Task: estimate the rev-vdW-DF2 result for the band of the antisymmetric Si-C stretch of CH3 bonded to Si (mixed with the rock of CH3 bonded to Si; skeletal bend at Si bonded to two C, N and O; one mode per cell) at the reacting site after the step O-H* + SiMe3(NC4H8) → O-SiMe2(NC4H8)* + CH4 on SiO2 (amorphous, surface OH: 4.1 nm⁻²) (cell covering 1.5 square nanometres) (remark: such values missed their lab check in r2SCAN+rVV10; one small patch, and a learned potential made the glass; the product may have lower forms).
Answer: harmonic wavenumber 788 cm-1